Simulation summary

[rev-vdW-DF2] SrCaAuAg, (110) film, about 8 Å thick, with Hg for the outermost Ag: E_vac − E_F = 3.1 eV
[GGA-PBEsol] Mg₂PdAu₈(110) slab in C2/m, #12, 7.8 Å film: E_vac − E_F = 4.5 eV
[HISS+SOC] SrMgPdAg(112̄0) slab in R3m, #160, 9.2 Å film: E_vac − E_F = 3.4 eV
[GGA-PBEsol] Ta₇Mo(112̄0) slab in R3̄m, #166, 9.2 Å film: E_vac − E_F = 4.8 eV
[HSE03] Pd₆Ge₂As(101̄0) slab in P6̄2m, #189, 5.9 Å film: E_vac − E_F = 4.5 eV
[GGA-PBEsol] PdGaAl in I4mm, (100) surface, 10.0 Å film: E_vac − E_F = 4.5 eV
[HSE06 hybrid DFT] Rh₂In₂Sn, (101̄0)-oriented film, about 8 Å thick (on the ordered crystal's own axes), with Pb for the outermost In: E_vac − E_F = 4.2 eV
[PBEsol+D3] GaP(0001) slab in R3̄m, #166, 19.1 Å film: E_vac − E_F = 4.4 eV [lab value: GaP (F-43m): work function 4.8 eV]
[HSE06 hybrid DFT] Zr₄Al(110) slab in I4/m, #87, 9.9 Å film: E_vac − E_F = 3.3 eV
[HLE17] NbIrCuAl(110) slab in F4̄3m, #216, 4.3 Å film: E_vac − E_F = 4.7 eV
[MGGAC] Mg₅Ag₄Zn(101) slab in P4/mmm, #123, 9.8 Å film: E_vac − E_F = 3.7 eV
[r2SCAN meta-GGA] MgMn₂O₈, W at the Mn position in a sheet, 1 in 6 (remark: doubtful: the run may have ended in a false, metastable or unconverged electronic or spin state): E_vac − E_F = 8.7 eV
[r2SCAN+SOC] TaCu(110) slab in P4/nmm, #129, 7.9 Å film: E_vac − E_F = 4.4 eV
[r2SCAN+SOC] Zr₂S₃(010) slab in C2/m, #12, 5.4 Å film (remark: doubtful): E_vac − E_F = 4.4 eV
[GGA-PBEsol] Ni₈In(110) slab in I4/mmm, #139, 10.7 Å film: E_vac − E_F = 4.9 eV
[r2SCAN meta-GGA] Ti₃Ir₂NiInAl₂(010) slab in Amm2, #38, 12.5 Å film: E_vac − E_F = 4.3 eV
[r2SCAN+SOC] Sc₂AsSe(112̄0) slab in R3̄m, #166, 7.6 Å film: E_vac − E_F = 3.5 eV
[r2SCAN meta-GGA] Ti₄InSnC₂(112̄0) slab in P6̄m2, #187, 4.7 Å film: E_vac − E_F = 3.7 eV
[r2SCAN+SOC] Hf₂Nb₃C₂N₃(100) slab in C2/m, #12, 4.6 Å film: E_vac − E_F = 4.7 eV
[GGA-PBEsol] Pt2Au, (0001) film, about 14 Å thick ({111} on the underlying cubic axes): E_vac − E_F = 6.0 eV
[DFT-LDA] Mg₃PdZn, (110)-oriented film, about 9 Å thick (on the ordered crystal's own axes), with In for the outermost Mg: E_vac − E_F = 3.9 eV
[r2SCAN meta-GGA] SrCo₂GeN(100) slab in Cmcm, #63, 3.9 Å film: E_vac − E_F = 3.2 eV
[r2SCAN meta-GGA] Cu₂InSe₂S(010) slab in Cc, #9, 17.6 Å film: E_vac − E_F = 5.6 eV
[GGA-PBEsol] TiIrCoSi(110) slab in F4̄3m, #216, 6.3 Å film (remark: not the ground state): E_vac − E_F = 4.5 eV
[HISS] Zr2CoGe in P21/m, (110) surface, 9.0 Å film: E_vac − E_F = 4.5 eV
[HSE06 hybrid DFT] fluorite-type PtAl₂(311) slab, 3.6 Å film: E_vac − E_F = 4.2 eV
[r2SCAN meta-GGA] AgAl₆(001) slab in I4/mmm, #139, 13.7 Å film: E_vac − E_F = 4.4 eV
[r2SCAN meta-GGA] La₂NiGa₆(110) slab in Fm3̄m, #225, 12.5 Å film: E_vac − E_F = 3.9 eV
[HSE06 hybrid DFT] TaW in Fd-3m, (311) surface, 7.7 Å film: E_vac − E_F = 4.0 eV
[MS0] Ta₂Pd(100) slab in Fmmm, #69, 12.7 Å film: E_vac − E_F = 3.9 eV
[r2SCAN+SOC] Zr₂TiIr₂In₃(010) slab in Amm2, #38, 6.4 Å film: E_vac − E_F = 4.1 eV
[HSEsol] VSn₂(0001) slab in P6₄22, #181, 4.9 Å film: E_vac − E_F = 4.3 eV